Computed values

1. reaction SiH3N(CH3)2* → N(CH3)2* + SiH3* on Si-terminated PtSi(011) (axes b < a < c) precovered with 3.8 CH3 per nm², 1.58 nm² cell: r²SCAN+rVV10//rev-vdW-DF2 (remark: the same calculation in rev-vdW-DF2 missed its lab check on clean surfaces' barriers) barrier height from the adsorbed reactant to the transition state 0.38 eV, ETS(covered) − ETS(clean), both relative to the gas phase 0.28 eV
2. reaction Ti(N(CH3)2)3Cp(g) + 33/8 SiH2Cl2(g) → TiSi(s) + 2 SiHCl3(g) + 3 CH3NCH2(g) + 9/8 SiCl2(g) + 5/2 C2H4(g) + 17/8 H2(g): rev-vdW-DF2 (remark: this method missed its lab check, putting depositions too far uphill) ΔE_elec of reaction 5.59 eV, reaction free energy at 200 °C with each gas at 1 bar 1.24 eV, reaction free energy at 300 °C with each gas at 1 bar 0.42 eV, reaction free energy at 400 °C with each gas at 1 bar -0.41 eV